Simulation summary

We ran r2SCAN on interstitial Ru in monoclinic HfO2 (P2_1/c) (total spin moment of 0 μB in the 0 charge state and 1 μB in the -1 charge state, with a metastable structure in the 0 charge state) (remark: a lower electronic state was found; one charge is never the lowest (negative U); the host also self-traps holes; such energies were too low in their lab check) and found that its vertical emission energy for radiative hole capture at charge state -1 is 2.05 eV.